DFT results

| Compound | Space group | Case | Theory | Remark | E_surf [J/m^2] |
|---|---|---|---|---|---|
| (101̄0)-oriented Au₆Ba₂Sr surface | P6/mmm | slab thickness = 7.1 Å | PET-OMAD-S (machine-learned potential) | - | 0.72 |
| (001)-oriented AlAuCaMg surface | C2/m | slab thickness = 7.6 Å | r2SCAN | - | 0.98 |
| (110)-oriented BaCd₂ surface | Imma | slab thickness = 4.4 Å | r2SCAN | - | 0.58 |
| BaCaFeN2 | C2/m | (010) surface, 4.9 Å film | PET-OMat-S (machine-learned potential) | not the ground state | 0.44 |